First-principles data

rev-vdW-DF2 predicts that the band of the symmetric C-H stretch of CH3 bonded to N (6 modes per cell) at the reacting site after the step B-O-H* + Hf(NMe2)4 → B-O-Hf(NMe2)3* + HNMe2 (earlier: BCl3 binds at O-H and loses Cl as HCl, then H2O replaces the grafted group's Cl with OH, releasing HCl (twice)) on (101) surface of α-cristobalite SiO2 with 4.9 Q³ silanols/nm² (lateral cell size 1.6 nm²) (remark: not checked against measurements; the product may have lower forms) has an infrared intensity (per cell, field normal to the surface) of 180 km/mol.